Calculated properties

Formula  Symmetry  System  Functional  Remark  Result
monoclinic Be3ZnSeTe3  Pm, No. 6  (100) in-plane biaxial strain of +2%, no out-of-plane cell relaxation  r²SCAN  -  lowest ω_opt(Γ) (< 0 if imaginary) 59.25 cm^-1
tetragonal ZrAuAl2  P4/mmm, No. 123  -  LDA (VWN)  -  near-Fermi-level density of states (DOS, window half-width ≈ 0.2 eV) 0.405 states/eV per atom; mean carrier speed at the Fermi energy 6.014 10⁵ m/s
trigonal ordered Mg0.25Hg0.25Zn0.5S  P3m1, No. 156  -  GLLB-SC  -  calculated bandgap energy 2.18 eV
orthorhombic YMoN3  Ama2, No. 40  -  HSE06  -  calculated bandgap energy 2.00 eV
Sc4AuCu3  P4/mmm  -  r²SCAN  -  average volume per atom 17.6 Å^3/atom
LaTi2NiPd  I4mm  -  MACE-MPA-0 (machine-learned potential)  -  average volume per atom 19.8 Å^3/atom
orthorhombic CsO2Cl  Cmcm, No. 63  -  r²SCAN  without LO-TO splitting  top zone-centre optical mode 831 cm^-1
trigonal ordered Cd0.5Hg0.5S0.5Se0.5  P3m1, No. 156  -  PBEsol  -  lowest ω_opt(Γ) (< 0 if imaginary) 18.02 cm^-1
rhombohedral Ca3Sb2S4Te2  R-3m, No. 166  -  MACE-MPA-0+D3(BJ) (machine-learned potential)  -  bulk modulus K 46 GPa
orthorhombic CaYC4  Cmmm, No. 65  under uniaxial strain of +3% in the [001] direction  r²SCAN  -  near-Fermi-level density of states (DOS, window half-width ≈ 0.2 eV) 0.149 states/eV per atom; ΔE vs. the undeformed cell 5.978 meV atom⁻¹; applied uniaxial stress (σ > 0 for tension) 4.069 GPa
hexagonal WSnS2Se2  P-6m2, No. 187  -  HSE06+D3(BJ)  -  lowest ω_opt(Γ) (< 0 if imaginary) 25.84 cm^-1
tetragonal YGaV2O8  I-4, No. 82  -  HSEsol  -  calculated min. direct gap 3.312 eV
K4CaSnSe2Te2  Pm  -  revM06  -  calculated min. direct gap 3.205 eV
HfSnO4  I-4m2  -  DD-PBE0  -  calculated bandgap energy 5.73 eV
rhombohedral ordered Sn0.2Ge0.8Se0.8Te0.2  R3m, No. 160  -  LDA  without LO-TO splitting  top zone-centre optical mode 197 cm^-1
cubic WMnNiAl  F-43m, No. 216  -  MACE-MPA-0 (machine-learned potential)  -  Hill-averaged shear modulus G_H 49.03 GPa; Young's modulus (Voigt–Reuss–Hill average) 135.3 GPa; c11 218.3 GPa; c12 172.5 GPa; c44 81.10 GPa; isotropic Poisson ratio (VRH) 0.380